Simulation summary

According to r2SCAN + spin-orbit coupling, free carriers (electrons) in yttrium chromium nitride Y2CrN4 (P2_1/m) has a 300 K Seebeck coefficient when doped to 1e+18 carriers per cubic centimeter of -590 μV K⁻¹, a 300 K Seebeck coefficient when doped to 1e+19 carriers per cubic centimeter of -392 μV K⁻¹, a 300 K Seebeck coefficient when doped to 1e+20 carriers per cubic centimeter of -199 μV K⁻¹ and a 300 K Seebeck coefficient when doped to 1e+21 carriers per cubic centimeter of -52 μV K⁻¹.